free-standing (011) slab of monoclinic (P21/c) ZrO2 with 8 cation layers, with 3 HCl taken up on each face per 38 Å² cell by one-shot HSE06 on r²SCAN+rVV10 orbitals and geometries (remark: not checked against measurements; sensitive to the arrangement of H; the k-mesh can miss a band edge) => E_vac − E_CBM(bulk) averaged over both faces 3.44 eV
free-standing (110) slab of monoclinic (P21/c) HfO2 with 8 cation layers, with 1 H2O taken up on each face per 38 Å² cell by one-shot HSE06 on r²SCAN+rVV10 orbitals and geometries (remark: not checked against measurements; sensitive to the arrangement of H; the k-mesh can miss a band edge) => E_vac − E_CBM(bulk) averaged over both faces 1.90 eV
a free-standing (100) film of 6 cation layers cut from monoclinic (P21/c) Hf0.5Zr0.5O2, Hf and Zr in alternate planes, with 1 × (O replaced by NH) on each face per 27 Å² cell by r²SCAN+rVV10 (remark: not checked against measurements; sensitive to the arrangement of H; the k-mesh can miss a band edge) => E_vac − E_CBM(bulk) averaged over both faces 2.08 eV
unsupported (101) slab of rutile GeO2 (space group P42/mnm) containing 6 cation layers, 2×1 cell, with 1 NH3 taken up on each face per 46 Å² cell by r²SCAN+rVV10 (remark: not checked against measurements; sensitive to the arrangement of H; the k-mesh can miss a band edge) => E_vac − E_CBM(bulk) averaged over both faces 3.61 eV
unsupported (100) slab of rutile TiO2 (space group P42/mnm) containing 6 cation layers, 2×2 cell, with 3 × (O replaced by 2 F) on each face per 54 Å² cell by one-shot HSE06 on r²SCAN+rVV10 orbitals and geometries (remark: not checked against measurements; one-shot gaps come out too wide in this compound; the k-mesh can miss a band edge) => depth of the conduction band minimum below the vacuum level, averaged over both faces 5.19 eV, calculated energy band gap (counting any surface states) 4.19 eV
unsupported MgO(210) film (NaCl structure, Fm-3m, 16 cation layers), 2×1 cell, with 2 HF taken up on each face per 39 Å² cell by one-shot HSE06 on r²SCAN+rVV10 orbitals and geometries (remark: not checked against measurements; sensitive to the arrangement of H; the k-mesh can miss a band edge) => E_vac − E_CBM(bulk) averaged over both faces 0.57 eV
free-standing α-Al2O3 in the corundum structure (R-3c, (0001) slab, thickness = 8 cation layers), indexed on a 4.8 × 4.8 × 13.0 Å cell, with 3 H2O taken up on each face per 20 Å² cell by r²SCAN+rVV10 (remark: not checked against measurements; sensitive to the arrangement of H; the k-mesh can miss a band edge) => E_vac − E_CBM(bulk) averaged over both faces -1.48 eV